formula, space group, system, theory, remark, diffusion barrier in the (001) plane without zero-point correction [eV], (001) in-plane migration barrier with zero-point correction [eV]
ditantalum nitride (Ta2N), #162, interstitial F (F_i) diffusion, r2SCAN meta-GGA, not checked against measurements; reaching this path from the most stable site may cost more, 0.95, 0.90